Computed values

[r2SCAN] InGaZnO4 with an amorphous structure, O atom (bonded to 1 In, 1 Ga and 1 Zn; 2.89 Å from the defect) at an O vacancy (charge +2; the missing O was bonded to 1 In, 1 Ga and 1 Zn; nearest metals In at 2.2 Å, Ga at 2.4 Å, Zn at 2.7 Å, Zn at 2.8 Å and In at 3.2 Å) (remark: such values missed their lab check; a learned potential made the glass): quadrupole coupling C_Q of ¹⁷O = 3.91 MHz, field-gradient asymmetry η = 0.51
[r²SCAN ΔSCF on r²SCAN+rVV10 geometries] adsorbate-free Mo(110), Si atom (in F3Si; bonded to 3 F, and to Mo of the surface) of reacted SiF4 (split into F3Si (on Mo) and F (on Mo)), areal coverage of 0.89 per square nanometer (remark: not checked against measurements; other products may be lower): core-level Si 2p3/2 binding-energy shift (relative to Si bonded to 4 F in gaseous SiF4, after adding the adsorbate-free surface's work function) = -5.42 eV, initial-state part of the Si 2p3/2 shift (relative to Si bonded to 4 F in gaseous SiF4, after adding the adsorbate-free surface's work function) = -1.36 eV, final-state (screening) part of the Si 2p3/2 shift (relative to Si bonded to 4 F in gaseous SiF4, after adding the adsorbate-free surface's work function) = -4.06 eV
[r²SCAN+rVV10//rev-vdW-DF2] dissociation of adsorbed CH2C(O)CCO into adsorbed CHC(O)CCO and H on Ir(211) (remark: the same calculation in rev-vdW-DF2 missed its lab check): activation barrier from the adsorbed reactant = 0.67 eV
[r²SCAN-D4//ωB97X-D3(BJ)] gas-phase EI fragmentation CH3Br + e⁻ → [CH3]⁺ + Br + 2e⁻: thermochemical threshold energy at 0 K = 12.97 eV